DFT results

| Formula | Symmetry | System | Method | Lowest zone-center optical phonon frequency (negative if imaginary) [cm^-1] |
|---|---|---|---|---|
| SrFeCoSi2 | I-4m2, #119 | biaxial ε∥ = +2.25%, (001) plane | DFT (PBEsol) | 152.6 |